With r2SCAN+rVV10, we obtain for Cl8 Cu2 Na1 Te1 in P-1, No. 2 a conduction-band density-of-states effective mass of 4.0 m_0, an effective density of states for electrons at room temperature of 2e+20 cm⁻³, an energy difference from the first conduction band to the next with the same spin of 1.70 eV, an opposite-spin CB edge relative to the overall CB minimum of 1.77 eV, a hole eff. mass of 1.5 m_0 and a hole density-of-states effective mass of 1.6 m_0.

Calculations on Li1 Os1 Sn1 Ta1 in F-43m, No. 216 with r2SCAN meta-GGA yield a conduction-band density-of-states effective mass of 0.90 m_0, an effective density of states for electrons at room temperature of 2.1e+19 cm⁻³, a splitting between the lowest and second-lowest conduction bands of 1.20 eV, a hole eff. mass of 0.53 m_0, a hole density-of-states effective mass of 2.1 m_0 and an effective density of states for holes at room temperature of 7.8e+19 cm⁻³.

With r2SCAN+U, we obtain for YScCr2O6 in R3 a conduction-band density-of-states effective mass of 9.4 m_0, an effective density of states for electrons at room temperature of 7.2e+20 cm⁻³, an energy difference from the first conduction band to the next with the same spin of 0.00 eV, a hole eff. mass of 13 m_0, a hole density-of-states effective mass of 15 m_0 and an effective density of states for holes at room temperature of 1.5e+21 cm⁻³.

Calculations on vonsenite (Fe3O2(BO3)) with r2SCAN+U yield a conduction-band density-of-states effective mass of 17 m_0, an effective density of states for electrons at room temperature of 1.7e+21 cm⁻³, an energy difference from the first conduction band to the next with the same spin of 0.00 eV, a hole eff. mass of 34 m_0, a hole density-of-states effective mass of 18 m_0 and an effective density of states for holes at room temperature of 2e+21 cm⁻³.

With r2SCAN+rVV10, we obtain for Ag1 Li2 S4 V1 in P-42m, No. 111 a conduction-band density-of-states effective mass of 3.5 m_0, an effective density of states for electrons at room temperature of 1.6e+20 cm⁻³, a splitting between the lowest and second-lowest conduction bands of 0.01 eV, a hole eff. mass of 1.4 m_0, a hole density-of-states effective mass of 3.3 m_0 and an effective density of states for holes at room temperature of 1.5e+20 cm⁻³.

With r2SCAN meta-GGA, we obtain for Ba2 Ce1 F8 in C2/m, No. 12 a conduction-band density-of-states effective mass of 26 m_0, an effective density of states for electrons at room temperature of 3.3e+21 cm⁻³, a splitting between the lowest and second-lowest conduction bands of 0.07 eV, a hole eff. mass of 22 m_0, a hole density-of-states effective mass of 35 m_0 and an effective density of states for holes at room temperature of 5.2e+21 cm⁻³.

With r2SCAN+U, we obtain for Ca1 F5 Mn1 in P21/c, No. 14 a conduction-band density-of-states effective mass of 13 m_0, an effective density of states for electrons at room temperature of 1.2e+21 cm⁻³, an energy difference from the first conduction band to the next with the same spin of 0.02 eV, a hole eff. mass of 7.4 m_0, a hole density-of-states effective mass of 12 m_0 and an effective density of states for holes at room temperature of 1e+21 cm⁻³.

With r2SCAN+rVV10, we obtain for KTlRuCl6 in C2 a conduction-band density-of-states effective mass of 10 m_0, an effective density of states for electrons at room temperature of 8.5e+20 cm⁻³, an energy difference from the first conduction band to the next with the same spin of 0.00 eV, a hole eff. mass of 5.6 m_0, a hole density-of-states effective mass of 4.7 m_0 and an effective density of states for holes at room temperature of 2.6e+20 cm⁻³.

Calculations on Ba1 O10 Sm2 Ti3 in Cmcm, No. 63 with r2SCAN meta-GGA yield a conduction-band density-of-states effective mass of 1.3 m_0, an effective density of states for electrons at room temperature of 3.6e+19 cm⁻³, a splitting between the lowest and second-lowest conduction bands of 0.31 eV, a hole eff. mass of 1.7 m_0, a hole density-of-states effective mass of 3.0 m_0 and an effective density of states for holes at room temperature of 1.3e+20 cm⁻³.

Calculations on F5 Hf1 Li1 in C2/c, No. 15 with r2SCAN meta-GGA yield a conduction-band density-of-states effective mass of 14 m_0, an effective density of states for electrons at room temperature of 1.3e+21 cm⁻³, a splitting between the lowest and second-lowest conduction bands of 0.04 eV, a hole eff. mass of 14 m_0, a hole density-of-states effective mass of 12 m_0 and an effective density of states for holes at room temperature of 1e+21 cm⁻³.

With r2SCAN+rVV10, we obtain for K3 S8 Tm3 U1 in R-3m, No. 166 a conduction-band density-of-states effective mass of 8.4 m_0, an effective density of states for electrons at room temperature of 6.1e+20 cm⁻³, an energy difference from the first conduction band to the next with the same spin of 0.12 eV, a hole eff. mass of 24 m_0, a hole density-of-states effective mass of 11 m_0 and an effective density of states for holes at room temperature of 9.1e+20 cm⁻³.

Calculations on Li3 Np2 Sc1 Se6 in C2/m, No. 12 with r2SCAN meta-GGA yield a conduction-band density-of-states effective mass of 0.46 m_0, an effective density of states for electrons at room temperature of 7.9e+18 cm⁻³, an energy difference from the first conduction band to the next with the same spin of 0.41 eV, an opposite-spin CB edge relative to the overall CB minimum of 0.34 eV, a hole eff. mass of 1.1 m_0 and a hole density-of-states effective mass of 0.74 m_0.

Calculations on Rb4La3USe8 in R-3m with r2SCAN+rVV10 yield a conduction-band density-of-states effective mass of 1.0 m_0, an effective density of states for electrons at room temperature of 2.5e+19 cm⁻³, an energy difference from the first conduction band to the next with the same spin of 0.01 eV, a hole density-of-states effective mass of 20 m_0, an effective density of states for holes at room temperature of 2.3e+21 cm⁻³ and a VB1–VB2 splitting in the spin channel of the VBM of 0.00 eV.

With r2SCAN meta-GGA, we obtain for Ca1 Mg1 S8 Sc4 in R3m, No. 160 a conduction-band density-of-states effective mass of 1.5 m_0, an effective density of states for electrons at room temperature of 4.5e+19 cm⁻³, a splitting between the lowest and second-lowest conduction bands of 0.00 eV, a hole eff. mass of 4.1 m_0, a hole density-of-states effective mass of 9.5 m_0 and an effective density of states for holes at room temperature of 7.4e+20 cm⁻³.

With r2SCAN meta-GGA, we obtain for Ta2FePdSn2 in I-42d a conduction-band density-of-states effective mass of 1.5 m_0, an effective density of states for electrons at room temperature of 4.7e+19 cm⁻³, a splitting between the lowest and second-lowest conduction bands of 0.00 eV, a hole eff. mass of 1.8 m_0, a hole density-of-states effective mass of 6.1 m_0 and an effective density of states for holes at room temperature of 3.8e+20 cm⁻³.

Calculations on F6 Ga1 K1 Tl2 in Fm-3m, No. 225 with r2SCAN meta-GGA yield a conduction-band density-of-states effective mass of 1.2 m_0, an effective density of states for electrons at room temperature of 3.4e+19 cm⁻³, a splitting between the lowest and second-lowest conduction bands of 0.97 eV, a hole eff. mass of 1.6 m_0, a hole density-of-states effective mass of 5.0 m_0 and an effective density of states for holes at room temperature of 2.8e+20 cm⁻³.

Calculations on quadruple perovskite TmCu3Fe4O12 in Im-3 with r2SCAN+U yield a conduction-band density-of-states effective mass of 28 m_0, an effective density of states for electrons at room temperature of 3.7e+21 cm⁻³, an energy difference from the first conduction band to the next with the same spin of 0.00 eV, a hole eff. mass of 2.3 m_0, a hole density-of-states effective mass of 4.3 m_0 and an effective density of states for holes at room temperature of 2.2e+20 cm⁻³.

With r2SCAN+rVV10, we obtain for BaLaAuSe3 in P21/m a conduction-band density-of-states effective mass of 0.56 m_0, an effective density of states for electrons at room temperature of 1.1e+19 cm⁻³, a splitting between the lowest and second-lowest conduction bands of 0.10 eV, a hole eff. mass of 1.0 m_0, a hole density-of-states effective mass of 2.8 m_0 and an effective density of states for holes at room temperature of 1.2e+20 cm⁻³.

With r2SCAN+rVV10, we obtain for As6 Ca8 Sr1 in R-3, No. 148 a conduction-band density-of-states effective mass of 1.9 m_0, an effective density of states for electrons at room temperature of 6.8e+19 cm⁻³, a splitting between the lowest and second-lowest conduction bands of 0.03 eV, a hole eff. mass of 0.69 m_0, a hole density-of-states effective mass of 1.1 m_0 and an effective density of states for holes at room temperature of 3.1e+19 cm⁻³.

Calculations on Ag1 Cs2 Mn1 S4 in Fddd, No. 70 with r2SCAN+rVV10 yield a conduction-band density-of-states effective mass of 4.1 m_0, an effective density of states for electrons at room temperature of 2e+20 cm⁻³, an energy difference from the first conduction band to the next with the same spin of 0.01 eV, a hole eff. mass of 1.8 m_0, a hole density-of-states effective mass of 5.0 m_0 and an effective density of states for holes at room temperature of 2.8e+20 cm⁻³.

Calculations on C15H14N2O2S in P-1, No. 2 with r2SCAN+rVV10 yield a conduction-band density-of-states effective mass of 6.9 m_0, an effective density of states for electrons at room temperature of 4.6e+20 cm⁻³, a splitting between the lowest and second-lowest conduction bands of 0.10 eV, a hole eff. mass of 12 m_0, a hole density-of-states effective mass of 7.4 m_0 and an effective density of states for holes at room temperature of 5.1e+20 cm⁻³.

Calculations on CsNaPb2Cl6 in R3 with r2SCAN+rVV10 yield a conduction-band density-of-states effective mass of 2.7 m_0, an effective density of states for electrons at room temperature of 1.1e+20 cm⁻³, a splitting between the lowest and second-lowest conduction bands of 0.01 eV, a hole eff. mass of 0.61 m_0, a hole density-of-states effective mass of 0.58 m_0 and an effective density of states for holes at room temperature of 1.1e+19 cm⁻³.

With r2SCAN+U, we obtain for Co2 Mn3 O24 P6 Ti1 in P1, No. 1 a conduction-band density-of-states effective mass of 1.5 m_0, an effective density of states for electrons at room temperature of 4.8e+19 cm⁻³, an energy difference from the first conduction band to the next with the same spin of 0.18 eV, an opposite-spin CB edge relative to the overall CB minimum of 0.82 eV, a hole eff. mass of 11 m_0 and a hole density-of-states effective mass of 6.2 m_0.

Calculations on As1 At1 Li6 S5 in P1, No. 1 with r2SCAN meta-GGA yield a conduction-band density-of-states effective mass of 0.35 m_0, an effective density of states for electrons at room temperature of 5.2e+18 cm⁻³, a splitting between the lowest and second-lowest conduction bands of 2.57 eV, a hole eff. mass of 2.1 m_0, a hole density-of-states effective mass of 2.8 m_0 and an effective density of states for holes at room temperature of 1.2e+20 cm⁻³.

With r2SCAN+rVV10, we obtain for NHS2O4Cl2 in P21/c a conduction-band density-of-states effective mass of 1.8 m_0, an effective density of states for electrons at room temperature of 5.9e+19 cm⁻³, a splitting between the lowest and second-lowest conduction bands of 0.04 eV, a hole eff. mass of 8.4 m_0, a hole density-of-states effective mass of 13 m_0 and an effective density of states for holes at room temperature of 1.2e+21 cm⁻³.

Calculations on GaAlSe3 in Cc with r2SCAN+rVV10 yield a conduction-band density-of-states effective mass of 0.59 m_0, an effective density of states for electrons at room temperature of 1.1e+19 cm⁻³, a splitting between the lowest and second-lowest conduction bands of 0.57 eV, a hole eff. mass of 1.2 m_0, a hole density-of-states effective mass of 3.0 m_0 and an effective density of states for holes at room temperature of 1.3e+20 cm⁻³.

With r2SCAN+rVV10, we obtain for Br3 Cs1 Hg1 in P3121, No. 152 a conduction-band density-of-states effective mass of 0.50 m_0, an effective density of states for electrons at room temperature of 9e+18 cm⁻³, a splitting between the lowest and second-lowest conduction bands of 1.37 eV, a hole eff. mass of 1.3 m_0, a hole density-of-states effective mass of 2.3 m_0 and an effective density of states for holes at room temperature of 9e+19 cm⁻³.

With r2SCAN+rVV10, we obtain for Rb1 S3 U1 in Pm-3m, No. 221 a conduction-band density-of-states effective mass of 6.1 m_0, an effective density of states for electrons at room temperature of 3.8e+20 cm⁻³, an energy difference from the first conduction band to the next with the same spin of 0.00 eV, a hole eff. mass of 0.60 m_0, a hole density-of-states effective mass of 3.1 m_0 and an effective density of states for holes at room temperature of 1.4e+20 cm⁻³.

Calculations on Li4 O6 Sb1 Tl1 in C2/m, No. 12 with r2SCAN meta-GGA yield a conduction-band density-of-states effective mass of 0.36 m_0, an effective density of states for electrons at room temperature of 5.5e+18 cm⁻³, a splitting between the lowest and second-lowest conduction bands of 4.35 eV, a hole eff. mass of 1.2 m_0, a hole density-of-states effective mass of 1.8 m_0 and an effective density of states for holes at room temperature of 6.2e+19 cm⁻³.

Calculations on Al2 Ba1 Te4 in P4/nbm, No. 125 with r2SCAN+rVV10 yield a conduction-band density-of-states effective mass of 0.32 m_0, an effective density of states for electrons at room temperature of 4.6e+18 cm⁻³, a splitting between the lowest and second-lowest conduction bands of 1.09 eV, a hole eff. mass of 0.81 m_0, a hole density-of-states effective mass of 1.8 m_0 and an effective density of states for holes at room temperature of 5.9e+19 cm⁻³.

With r2SCAN+rVV10, we obtain for Br6 Ce1 La1 in Amm2, No. 38 a conduction-band density-of-states effective mass of 28 m_0, an effective density of states for electrons at room temperature of 3.8e+21 cm⁻³, an energy difference from the first conduction band to the next with the same spin of 0.00 eV, a hole density-of-states effective mass of 26 m_0, an effective density of states for holes at room temperature of 3.3e+21 cm⁻³ and a VB1–VB2 splitting in the spin channel of the VBM of 0.00 eV.

With r2SCAN meta-GGA, we obtain for indium antimonate in P21/c, No. 14 a conduction-band density-of-states effective mass of 0.22 m_0, an effective density of states for electrons at room temperature of 2.6e+18 cm⁻³, a splitting between the lowest and second-lowest conduction bands of 3.11 eV, a hole eff. mass of 6.7 m_0, a hole density-of-states effective mass of 6.1 m_0 and an effective density of states for holes at room temperature of 3.8e+20 cm⁻³.